DFT results

Formula; Case; Method; Remark; ⁷¹Ga quadrupole coupling constant (C_Q) [MHz]
amorphous InGaZnO4 (a-InGaZnO4); "Ga atom (bonded to 5 O; 2.51 Å from the defect) at an O vacancy holding two H (charge +2; as one H on metal and a hydroxyl; the missing O was bonded to 2 In and 1 Zn; nearest metals In at 2.0 Å, In at 2.3 Å, Zn at 2.7 Å, Ga at 3.4 Å and Ga at 3.6 Å)"; LAK on r²SCAN geometries; "such values missed their lab check; a learned potential made the glass; the structure isn't a minimum in HSE06"; 8.8
amorphous InGaO_x (In/Ga = 3/1); Ga atom (bonded to 4 O at 1.78 to 1.90 Å), defect-free, melt-quenched sample 4; r²SCAN with semicore states; "such values missed their lab check; a learned potential made the glass"; -19.6